[r2SCAN+D3(BJ)] trigonal ordered MoS1.75Te0.25 (P3m1, no. 156), neutral vacant Mo site (site 4 of 4), 36 atoms/cell (remark: doubtful): net spin moment of the cell = 0.320 μB, largest spin moment on one atom = 0.085 μB
[PBEsol] Ca2Cu3Zn (Fmmm), neutral Zn vacancy, 36-atom cell, from the pure elements: formation energy = 0.83 eV
[r²SCAN] triclinic Cu2CdIn2Se5 (P1, no. 1), neutral vacant Cu site (site 2 of 2), 30 atoms/cell: mean outward shift of the defect site's first shell of neighbours = -0.045 Å, largest shift of a host atom = 0.082 Å
[BLYP] tetragonal Nb5Se4(110) surface (I4/m, no. 87), film thickness 13.9 Å: density of states within about 0.2 eV of the Fermi level = 0.489 states/eV per atom
[r2SCAN+D3(BJ)-ATM] laurionite-type BaHOI, Rb dopant on a Ba site, substituted fraction x = 1/8: substitution energy = 4.75 eV
[HSE06] rhombohedral IrRhCoNi(11-20) surface (R3m, no. 160), film thickness 5.3 Å (remark: doubtful: it includes the strain energy of another functional's geometry): surface energy = 2.16 J/m²
[PBEsol] tetragonal HfZr4C4N (I4/mmm, no. 139): lowest optical phonon at the zone centre (negative if imaginary) = 107.4 cm⁻¹
[SOGGA] orthorhombic Ir5Al6 (Immm, no. 71): density of states within about 0.4 eV of the Fermi level = 0.259 states/eV per atom
[PBEsol] orthorhombic Mg6CuGa (Amm2, no. 38), Mn dopant on a Mg site (site 2 of 4), substituted fraction x = 1/24: substitution energy = 0.71 eV
[r²SCAN] rhombohedral Mg8N4HF3 (R-3m, no. 166): formation energy = -1.63 eV per atom
[r²SCAN] orthorhombic LiB6C (Amm2, no. 38): calculated widest gap near the Fermi level = 1.508 eV, calculated gap between filled and empty levels = 1.508 eV
[PET-OMat-S (machine-learned potential)] trigonal MgPbSnS3 (P3m1, no. 156), neutral vacant Mg site, relative to the pure elements, supercell of 24 atoms: formation energy = 2.58 eV
[HISS] triclinic Rh15Ir2Pt19 (P-1, no. 2), dopants on mutually distant sites (remark: doubtful: it includes the strain energy of another functional's geometry): interaction energy of the pair (negative for attraction) = 0.039 eV
[HSE06] monoclinic Cu2SnS2Se (Cm, no. 8): calculated widest gap near the Fermi level = 0.596 eV, calculated gap between filled and empty levels = 0.596 eV
[r²SCAN] tetragonal RuCo3CuAl3 (P4mm, no. 99), neutral vacant Al site (next to 5 Al, 5 Co and 4 Ru), relative to the pure elements, supercell of 32 atoms: formation energy = 3.90 eV
[LAK] orthorhombic W2SiC (Pmm2, no. 25): density of states within about 0.4 eV of the Fermi level = 0.465 states/eV per atom
[HSE06] tetragonal Rh3Al(100) surface (I4/mmm, no. 139), film thickness 3.8 Å: density of states within about 0.2 eV of the Fermi level = 0.918 states/eV per atom
[MS0] SnAu (Pm-3m), (110) surface, 9.9 Å film: work function = 4.37 eV
[N12] FeNiGe (P63/mmc), (11-20) surface, 8.0 Å film (remark: not the ground state): net magnetic moment = 0.82 μB per atom
[r²SCAN] trigonal NbSn4S6Se4 (P3m1, no. 156), P dopant on a Se site (site 3 of 4), substituted fraction x = 1/12 (remark: doubtful: it includes the strain energy of another functional's geometry): substitution energy = 1.94 eV
[r²SCAN] orthorhombic Sr2LaF8(001) surface (Immm, no. 71), film thickness 6.1 Å: work function = 6.54 eV
[vdW-DF3-opt2] rhombohedral PdGaO2(11-20) surface (R-3m, no. 166), film thickness 5.9 Å (remark: doubtful: it includes the strain energy of another functional's geometry): surface energy = 1.42 J/m²
[r²SCAN] triclinic Sn2Si5CGe6 (P1, no. 1): calculated widest gap near the Fermi level = 0.622 eV, calculated gap between filled and empty levels = 0.622 eV
[r²SCAN] BaZrAs2O8 (P-3): lattice constant a = 5.314 Å, lattice constant c = 7.693 Å
[r²SCAN] monoclinic LaBi2Sc3O9 (Cm, no. 8): calculated band gap = 2.65 eV
[r²SCAN] monoclinic Ga2BAs2Sb (Cm, no. 8), C dopant on a B site, substituted fraction x = 1/5: lattice constant a = 6.810 Å, lattice constant b = 11.60 Å, lattice constant c = 3.924 Å, mean distance from the doped site to its 4 nearest neighbours = 2.190 Å, change in volume per atom = 0.022 %
[rev-vdW-DF2] monoclinic Ta3WSTe7 (Cm, no. 8): volume = 25.5 Å³ per atom
[PBEsol] RbTl3Ta2S2Br10 (Pmm2): volume = 29.6 Å³ per atom
[r²SCAN] Hf2WSi2 (P4/mbm), (101) surface, 13.0 Å film: surface energy = 2.66 J/m²
[HSE03] tetragonal Co4GaSe8 (I-4m2, no. 119): density of states within about 0.4 eV of the Fermi level = 0.338 states/eV per atom
[LDA] TaW3S7Te (P3m1), neutral S vacancy (site 7 of 7), 36-atom cell, from the pure elements (remark: doubtful: it includes the strain energy of another functional's geometry): formation energy = 3.11 eV
[rVV10] Fe11Si5 (Pm-3m), Sn substituting for Fe (next to 8 Fe), 9.09% Sn: density of states within about 0.4 eV of the Fermi level = 0.673 states/eV per atom, spin polarisation near the Fermi level = 38.51 %, net spin moment of the cell = 8.215 μB, largest spin moment on one atom = 2.655 μB